First-principles data

| compound | symmetry | system | method | remark | result |
|---|---|---|---|---|---|
| perovskite compound LaScO3 | - | Pnma phase, (110) film biaxially strained by +2% | r²SCAN+rVV10 | not checked against measurements | normalized projection of the VBM onto O atoms 0.94; relative contribution of Sc orbitals to the CB edge 0.58; relative contribution of La orbitals to the CB edge 0.38 |
| the sublimation Al2(NMe2)4(Me)2(s) → Al2(NMe2)4(Me)2(g) | - | molecular crystal, space group P21/c, 4 formula units per primitive cell, hypothetical packing copied from the Ga analogue, an ordered model of a disordered crystal | PBE0-D4//rev-vdW-DF2 | the same calculation in rev-vdW-DF2 missed its lab check on differences between like compounds | sublimation energy excluding zero-point and thermal contributions 89.0 kJ/mol; ΔH_sub(298 K) estimated as ΔE_static − 2RT 84.1 kJ/mol; D4 dispersion contribution to the static sublimation energy 101.3 kJ/mol |
| In1 N1 | #186 | slip by 1/3[1-100] on (0001), glide set, p = 2×10²⁰ cm⁻³ | PBEsol on r²SCAN geometries | not checked against measurements | unstable stacking energy, atoms relaxed only perpendicular to the fault plane 1371 mJ/m²; generalised stacking fault energy at complete slip, with relaxation restricted to the normal direction 67.9 mJ/m² |
| RuCp2 adsorbed on amorphous Al2O3 with 7.2 OH per nm² | - | undissociated, 0.90 molecules/nm² | r²SCAN+rVV10 | one small patch, and a learned potential made the glass; the surface is metastable, as it has a lower form | d_min(Ru_ads···H_surf), nonbonded 2.84 Å; largest Δr(Ru–C) upon adsorption 0.013 Å |